Ba₂SrTeS₂ (space group No. 8) was studied in TM (remark: doubtful: it includes the strain energy of another functional's geometry), where its energy of mixing from Ba2SrS3 and Ba2SrTe3 in the P-3m1 structure equals 50.33 meV/atom.

Within PBEsol+D3(BJ), Ba₄Sr₂Te₅S (space group No. 8) (remark: doubtful: it includes the strain energy of another functional's geometry) is found to have an energy of mixing from Ba2SrS3 and Ba2SrTe3 in the P-3m1 structure of 22.68 meV/atom.